DFT results

formula, system, method, remark, initial-state O 1s core-level binding energy shift relative to the O average in the defect-free film [eV], defect-induced initial-state shift in the O 1s binding energy of the same atom [eV]
amorphous InGaZnO4, "O atom (bonded to 2 In and 1 Ga; 2.54 Å from the defect) at an O vacancy (charge +2; the missing O was bonded to 2 In and 2 Zn; nearest metals Zn at 2.1 Å, In at 2.3 Å, In at 2.4 Å, Zn at 2.6 Å and Ga at 3.2 Å)", r2SCAN, "not checked against measurements; a learned potential made the glass; without the cell's charged background, about 0.2 eV higher per unit of positive charge; with the core hole its sign may differ", 0.08, 0.61